Simulation summary

As3 B2 Ga3 N3 Sb1 [P31m] was studied in LAK, where its DOS within ~0.4 eV of E$_F$ equals 0.200 states/eV per atom. Cs2La2Bi2S [I4/mmm] (on the lattice of Cs2Lu2Bi2S) was studied in SOGGA, where its calculated bandgap equals 0.0 eV. Within PBEsol+SOC, A15 Cr$_3$Ru is found to have a DOS within ~0.2 eV of E$_F$ of 1.434 states/eV per atom. Within SG4, Au1 Hf2 Ni2 [P4/mbm] is found to have a mean atomic volume of 16 Å³/atom. Cu3 In2 Sb1 [P4/mmm] was studied in OFR2, where its mean atomic volume equals 17 Å³/atom. Zr2V4TaMoGe4 [I4mm, tetragonal] (keeping the Zr2Ti4TaMoGe4 lattice) was studied in DFT-PBEsol, where its nearest-neighbor distance averaged over all atoms equals 2.635 Å and its mean bond length between the V site and its 8 nearest neighbours equals 2.601 Å. Al3 Mn2 Pt1 [Pmmm] (up-down-up-down spin configuration) was studied in DFT-r2SCAN (remark: doubtful: it relaxed to a cell whose proportions differ from the given one's by over 8%), where its magnetic moment per atom equals 0.0 μ_B/atom. As1 P1 Sr1 [Pna2$_1$] was studied in DFT (LDA), where its calculated smallest valence-to-conduction band gap at the same k-point equals 1.092 eV.